ordered Sc0.5In0.5N (No. 15)
functional: WC
hole effective mass (harmonic mean over directions): 0.685 mₑ
ΔE vs. C2/m order: -2.493 meV per atom

CdZrO3 (No. 161), +1.5% uniaxial deformation along [1-100]
functional: PBE
hole effective mass (harmonic mean over directions): 2.403 mₑ

wurtzite ZnTe (P63mc)
functional: PBE
hole effective mass (harmonic mean over directions): 0.211 mₑ
lab value: ZnTe (zincblende, F-43m): hole mass = 0.68 m_e (300 K)

anatase TiO2, biaxial ε∥ = +1.5%, (100) plane
functional: GFN1-xTB (tight binding)
remark: doubtful
hole effective mass (harmonic mean over directions): 1.141 mₑ
lab value: unstrained TiO2 (anatase, I41/amd): hole mass = 0.8 m_e (298 K)

B1 SrSe
functional: PBEsol
hole effective mass (harmonic mean over directions): 0.401 mₑ

AlBP2 (P3m1), +2% biaxial strain in the (0001) plane
functional: SCAN
hole effective mass (harmonic mean over directions): 0.422 mₑ

ordered W0.25Mo0.75STe (No. 6), (001) biaxial strain, ε∥ = +3%, ε⊥ = 0
functional: MS2
hole effective mass (harmonic mean over directions): 0.982 mₑ

Ga5AlP6 (No. 8)
functional: PBE+D3
hole effective mass (harmonic mean over directions): 0.226 mₑ

InGaO3 (No. 155), biaxial ε∥ = -1.2%, (0001) plane
functional: PBE
remark: doubtful
hole effective mass (harmonic mean over directions): 2.333 mₑ

ordered Mg0.5Zn0.5O (No. 115), biaxial ε∥ = -1.2%, (001) plane
functional: PBE
remark: doubtful
hole effective mass (harmonic mean over directions): 0.755 mₑ

cubic PbZrO3
functional: LDA
remark: doubtful
hole effective mass (harmonic mean over directions): 1.767 mₑ

ordered Mg0.5Cd0.5Sn0.5Ge0.5O3 (No. 146)
functional: LDA
hole effective mass (harmonic mean over directions): 1.968 mₑ